Computed values

Crystal	Case	Functional	Remark	Core-level Hf 4f7/2 binding energy (from the vacuum level of the adsorbate-free surface, calibrated to one measured line) [eV]
a-HfO2 functionalized with OH at 6.7 groups/nm²	surface Hf atom (bonded to 6 O, and to Cl of the adsorbate; 3.1 Å below the adsorbate-free surface's top heavy atom) beside intact adsorbed GeCl4, coverage 0.84 per nm²	r2SCAN ΔSCF on r2SCAN+rVV10 geometries	its lab check passed, but had no case like this; one small patch, and a learned potential made the glass; its calibration, in a metal, may not carry over; at best metastable, as a reacted form is lower; less sure for a transition metal in a compound	21.09